Mn₄Co₄N [I4/mmm, No. 139] was studied in r2SCAN meta-GGA, where its theoretical energy gap equals 0.0 eV.
Within r2SCAN meta-GGA, MnZrF₆ [Imma, No. 74] is found to have a theoretical energy gap of 2.3 eV.
EuNb₂B₆ [P6/mmm, No. 191] was studied in r2SCAN meta-GGA, where its theoretical energy gap equals 0.0 eV.
Ga3IrSe3 [R3m] was studied in HSE06 hybrid DFT, where its theoretical energy gap equals 1.4 eV.
CaFeSbI₇ [P-1, No. 2] was studied in r2SCAN+rVV10, where its theoretical energy gap equals 0.9 eV.
Within HSE06 hybrid DFT, NaAuO₂ [C2/m, No. 12] is found to have a theoretical energy gap of 3.0 eV.
BeSO₄ [Cc, No. 9] was studied in PBE0, where its theoretical energy gap equals 9.6 eV.
Cs₂RbCrF₆ [Fm-3m, No. 225] was studied in r2SCAN meta-GGA, where its theoretical energy gap equals 3.7 eV.